- wurtzite aluminum nitride (space group P63mc, #186), Zr_Al–Vac_Al pair, charge 0, spin 1, about Cs symmetry, nucleus: Al with 4 N at 1.87 to 1.89 Å, 1.87 Å from the atom with the most spin, mean of 2 alike, the higher in isotropic coupling's size of 2 such: r²SCAN on HSE06 geometries ²⁷Al quadrupolar coupling constant 2.84 MHz, Voronoi spin population of the atom -0.002 electrons
- alpha-aluminum oxide, C_O–Ca_Al pair, charge 0, spin 1/2, about C1 symmetry, nucleus: Al with 6 O at 1.84 to 2.02 Å, 2.56 Å from the atom with the most spin: r²SCAN on HSE06 geometries (remark: this charge is never the stable one) ²⁷Al quadrupolar coupling constant 1.91 MHz, Voronoi spin population of the atom 0.005 electrons